DFT results

MACE-MPA-0 (machine-learned potential) run on Ga2CoNb in P4/mmm, tetragonal, -3% uniaxial deformation along [100], cell otherwise fixed (remark: without LO-TO splitting) finished: top optical phonon = 247 cm-1
r²SCAN run on ZrSiC2 in R3m (remark: without LO-TO splitting) finished: top optical phonon = 833 cm-1
GGA-PBEsol run on TiGe in P2_13, cubic, in the unit cell of CrGe (remark: without LO-TO splitting) finished: top optical phonon = 412 cm-1
r²SCAN run on HgP2 in Pna21, +0.75% uniaxial strain along [001] (remark: without LO-TO splitting) finished: top optical phonon = 461 cm-1